Simulation summary

AgLiS (Cmcm) / PET-OMat-S (machine-learned potential) (remark: doubtful: it relaxed to a cell whose proportions differ from the given one's by over 8%; without LO-TO splitting) / highest-frequency Γ mode without LO–TO splitting 391 cm-1
trigonal SrAs2O6 (P-31m, trigonal) / GGA-PBE (remark: without LO-TO splitting) / highest-frequency Γ mode without LO–TO splitting 703 cm-1
orthorhombic Mo3NbC3Si (Immm, orthorhombic) / PET-OMAD-S (machine-learned potential) (remark: without LO-TO splitting) / highest-frequency Γ mode without LO–TO splitting 675 cm-1
TiMo5N6 (C2/m) / PET-OMAD-S (machine-learned potential) (remark: without LO-TO splitting) / highest-frequency Γ mode without LO–TO splitting 630 cm-1
tetragonal RbCaInP2 (P-4m2, tetragonal), (001) plane strained biaxially by +2.4%, remaining dimensions unchanged / GGA-PBEsol (remark: without LO-TO splitting) / highest-frequency Γ mode without LO–TO splitting 305 cm-1
ZrPI, sheet, biaxial in-plane strain ε = +3% / GGA-PBEsol (remark: without LO-TO splitting) / highest-frequency Γ mode without LO–TO splitting 296 cm-1
cubic AuInCo4Se8 (F-43m, cubic) / MACE-MPA-0 (machine-learned potential) (remark: without LO-TO splitting) / highest-frequency Γ mode without LO–TO splitting 263 cm-1
trigonal Zn2NCl (P3m1, trigonal), under biaxial strain of +2% in the (0001) plane / PBE+D3(BJ) (remark: without LO-TO splitting) / highest-frequency Γ mode without LO–TO splitting 589 cm-1